Crystal & Symmetry & Case & Method & Remark & Result \\
\hline
single C atom inserted into amorphous Ti₄₂Si₈N₅₀ & - & in one cell, at the highest saddle of the easiest endless path, with nearby atoms N 1.86, Ti 1.98, Ti 2.00, Ti 2.10, Ti 2.50 Å away, without zero-point energy & RPBE on rescaled r2SCAN geometries & not checked against measurements; the glass itself settled at a saddle, which makes this unsure; for H in metallic glasses such barriers are mostly above the measured ones; a learned potential made the glass & activation energy of permeation (per atom, from diamond) 3.19 eV; diffusion energy barrier 3.20 eV \\
gas-phase GeH₃(SH) fragmenting into GeH₂(SH) and atomic hydrogen & - & - & PBE0-D3(BJ)//ωB97X-D3(BJ) & not checked against measurements & bond dissociation energy D_0 3.29 eV \\
Al substituting for Si at the (113) twin boundary in C54 TiSi2 & - & one solute atom per 0.72 nm², with a the shortest axis and c the longest & RPBE & not checked against measurements; the fracture surfaces are metastable & Rice-Wang ΔW_sep per solute, most favorable free-surface site on either side of the fracture (< 0 embrittling) 0.12 eV \\
reaction HBr* + O* → OH* + Br* on Mo(111) & - & - & harmonic transition-state theory on RPBE//rev-vdW-DF2 & - & log10 of the forward rate constant in site⁻¹ s⁻¹ at 200 °C and unit coverages 12.0; log10 of the forward rate constant in site⁻¹ s⁻¹ at 300 °C and unit coverages 12.1; log10 of the forward rate constant in site⁻¹ s⁻¹ at 400 °C and unit coverages 12.1; log₁₀(k_−1/s⁻¹), reverse step, per site with θ = 1 for each reacting adsorbate, T = 300 °C -4.1 \\
the reaction CH3CH* → CH3* + CH* on Ni(111) & - & - & harmonic transition-state theory on optB88-vdW//rev-vdW-DF2 & the same calculation in rev-vdW-DF2 missed its lab check on barriers & log10 k_fwd (s⁻¹) at 200 °C 3.1; log10 k_fwd (s⁻¹) at 300 °C 4.8; log10 k_fwd (s⁻¹) at 400 °C 6.0; log₁₀(k_−1/s⁻¹), reverse step, per site with θ = 1 for each reacting adsorbate, T = 300 °C 4.2 \\
an extra Cu atom in amorphous Ge2As3Se5 & - & charge +1, Fermi level at mid-gap, mean over cells' lowest sites & DD-PBE0 on r2SCAN geometries & not checked against measurements; a learned potential made the glass; the guest binds to a flaw of the glass in some cells & dissolution energy with respect to a free Cu atom -3.20 eV \\
β-silicon carbide & - & Li_Si center & DD-RSH-CAM & - & maximum stable charge state 1 e \\
α-quartz SiO2 & P3221 & Hf on Si's site next to interstitial H, charge +1, C1 symmetry, local vibrational mode: the only one found about its light atoms, mainly a stretch of O-H & RPBE at r2SCAN's lattice & further local modes may be missing; rough, as the stretch pulls hard on its neighbours & harmonic frequency ω 3203 1/cm \\
α-Al2O3 & R-3c & interstitial Ni & DD-RSH-CAM & - & minimum Ni–O interatomic distance in charge state +4 1.80 Å; minimum Ni–O interatomic distance in charge state +3 1.82 Å; minimum Ni–O interatomic distance in charge state +2 1.96 Å; minimum Ni–O interatomic distance in charge state +1 2.00 Å; minimum Ni–O interatomic distance in charge state -2 1.96 Å \\
clean surface of InGaZnO₄ in the amorphous phase & - & O atom (bonded to Ru, and to In of the surface) of intact adsorbed RuO4, coverage 0.86 per nm² & HSE06 ΔSCF on r2SCAN+rVV10 geometries & its lab check passed, but had no case like this; one small patch, and a learned potential made the glass; less sure, as electrons probably drifted into a level that the hole pulls down & E_B(O 1s) (adsorbate-free surface E_vac = 0, calibrated to one experimental line) 536.67 eV; oxygen 1s core-electron binding energy shift (ΔCEBE) from the same level in the substrate 0.62 eV \\
monoclinic (P21/c) HfO2 with Sr on 6.25% of the cation sites and compensating vacancies on 3.12% of the O sites & - & clamped to the polar phase's (001) plane at 0% biaxial strain, in its own lowest orientation, one quasi-random Hf30Sr2O62 cell & DFT-LDA & not checked against measurements & pseudocubic lattice parameter, shortest axis 4.981 Å; median of the three pseudocubic lattice parameters 5.206 Å; longest edge of the pseudocubic cell 5.242 Å \\
the gas-phase dissociation SiH3(OPh) → SiH2(OPh) + H & - & - & B2GP-PLYP-D3(BJ)//ωB97X-D3(BJ) & not checked against measurements & bond dissociation energy D_0 3.85 eV \\